Calculated properties

## CoCu2Al4 [Cm], (010) surface, 4.1 Å film
PBEsol+SOC results
surface energy: 1.71 J/m²

## Mg3Ru2Ga3 [P-62m, hexagonal], V_Ru (q = 0) center, simulation box of 24 atoms
hybrid DFT (HSE06) results
density of states within about 0.4 eV of the Fermi level: 0.346 states/eV per atom